According to r²SCAN, monoclinic AgP$_2$O$_6$ in P2/m has a total magnetic moment per atom of 0.00 μB/atom.
According to r²SCAN+rVV10, orthorhombic Mn(SeH)$_2$ in Fdd2 has a total magnetic moment per atom of 0.00 μB/atom.
According to r²SCAN+rVV10, triclinic Rb$_2$K$_7$Cl$_{11}$ (rubidium potassium chloride) in P$\bar{1}$ has a total magnetic moment per atom of 0.00 μB/atom.
At the r²SCAN level, LiGdIn in P63/mmc shows a total magnetic moment per atom of 2.67 μB/atom.
According to r²SCAN, Mn2Co4SbAs in P4/mmm has a total magnetic moment per atom of 1.50 μB/atom.
According to r²SCAN, rhombohedral Co$_4$As$_3$S$_5$ in R3 has a total magnetic moment per atom of 0.08 μB/atom.
At the r²SCAN level, SrCoN in P42/mmc shows a total magnetic moment per atom of 0.00 μB/atom.
At the r²SCAN+U level, CoCrO4 in I-4 shows a total magnetic moment per atom of 0.00 μB/atom.
At the r²SCAN level, rhombohedral AgRhO$_3$ (silver rhodium oxide) in R$\bar{3}$c shows a total magnetic moment per atom of 0.40 μB/atom.
According to r²SCAN, rhombohedral GdHO in R$\bar{3}$m has a total magnetic moment per atom of 0.00 μB/atom.
At the r²SCAN level, hexagonal Hf$_2$Co$_3$Ni$_3$Si$_4$ (hafnium cobalt nickel silicide) in P6/mmm (remark: the magnetic order is undecided) shows a total magnetic moment per atom of 0.02 μB/atom.
At the r²SCAN level, orthorhombic ordered Sr$_{0.5}$Ca$_{0.5}$MnP$_2$ in Amm2 shows a total magnetic moment per atom of 0.00 μB/atom.
According to HSE, Rb3Ac2Ta3O12 in R3 has a total magnetic moment per atom of 0.00 μB/atom.
At the r²SCAN+rVV10 level, tetragonal CsAlF$_4$ (cesium aluminum fluoride) in I4$_1$/a shows a total magnetic moment per atom of 0.00 μB/atom.
According to r²SCAN, monoclinic Cs$_2$SbF$_5$ in Cm has a total magnetic moment per atom of 0.00 μB/atom.
At the r²SCAN level, orthorhombic WNiBe intermetallic in Pnma shows a total magnetic moment per atom of 0.00 μB/atom.
According to HSE, BaCaPb in F-43m has a total magnetic moment per atom of 0.00 μB/atom.
At the r²SCAN level, orthorhombic UIrGe (uranium iridium germanide) in Pnma shows a total magnetic moment per atom of 0.00 μB/atom.
At the GGA-PBEsol level, monoclinic Ca$_2$YF$_7$ (calcium yttrium fluoride) in C2/c shows a total magnetic moment per atom of 0.00 μB/atom.
At the r²SCAN level, rhombohedral ordered K$_{0.5}$Na$_{0.5}$CdH$_3$ in R32 shows a total magnetic moment per atom of 0.00 μB/atom.
At the r²SCAN level, monoclinic NiTaO$_4$ (nickel tantalum oxide) in P2 shows a total magnetic moment per atom of 0.00 μB/atom.
At the r²SCAN+U level, orthorhombic CrTi$_2$O$_5$ (chromium titanium oxide) in Cmmm shows a total magnetic moment per atom of 0.00 μB/atom.
At the r²SCAN level, tetragonal MnS (manganese sulfide) in P4/nmm shows a total magnetic moment per atom of 0.00 μB/atom.
At the r²SCAN+rVV10 level, Cs2CuTaS4 in C2 shows a total magnetic moment per atom of 0.00 μB/atom.
According to r²SCAN+D4, trigonal Hf$_2$TiS$_6$ (hafnium titanium sulfide) in P$\bar{3}$1m has a total magnetic moment per atom of 0.00 μB/atom.
At the r²SCAN level, tetragonal Sr$_6$NiZn$_2$ intermetallic in I4/m shows a total magnetic moment per atom of 0.09 μB/atom.
According to r²SCAN+U, monoclinic KCr$_2$F$_6$ (potassium chromium fluoride) in C2/c has a total magnetic moment per atom of 0.00 μB/atom.
According to r²SCAN+rVV10, Tl3PS4 in P-1 has a total magnetic moment per atom of 0.00 μB/atom.
According to r²SCANh, orthorhombic KLu$_3$O$_5$ (potassium lutetium oxide) in Pmn2$_1$ has a total magnetic moment per atom of 0.00 μB/atom.
According to r²SCAN, orthorhombic Pb$_3$WO$_5$I$_2$ in Cmcm has a total magnetic moment per atom of 0.00 μB/atom.
At the r²SCAN+rVV10 level, orthorhombic CsCdAuS$_2$ (cesium cadmium gold sulfide) in Cmme shows a total magnetic moment per atom of 0.00 μB/atom.
According to HSE, tetragonal ordered Ba$_{0.5}$Sr$_{0.5}$ZrO$_3$ in I$\bar{4}$2m has a total magnetic moment per atom of 0.00 μB/atom.